Simulation summary

ordinary C-C bond with 2 additional hydrogen atoms close to the interface between SiO2 and the polar surfaces of 4H-SiC, model 4, 1.1 Å into the 4H-SiC from interface 1, the Si face, (0001), of 4H-SiC against SiO2; DFT-r2SCAN (remark: one site in one model; shallow levels aren't counted; the passivant doesn't stay bonded at the defect; its depth differs with its charge); q(E_F = E_VBM), 4H-SiC 2 e; lowest-formation-energy charge state at the 4H-SiC conduction band minimum 0.00 e
bare Cu(111), C atom (bonded to 3 H and N; one of 6 alike) of intact adsorbed ZrCp(NMe2)3, coverage 0.67 per nm²; r2SCAN ΔSCF on r2SCAN+rVV10 geometries (remark: not checked against measurements); C 1s XPS chemical shift vs. C bonded to 3 H and N in gas-phase CpZr[N(CH3)2]3 (adsorbate-free surface work function added) -0.43 eV; initial-state part of the C 1s shift (relative to C bonded to 3 H and N in gaseous ZrCp(NMe2)3, after adding the adsorbate-free surface's work function) 1.79 eV; final-state (screening) part of the C 1s shift (relative to C bonded to 3 H and N in gaseous ZrCp(NMe2)3, after adding the adsorbate-free surface's work function) -2.22 eV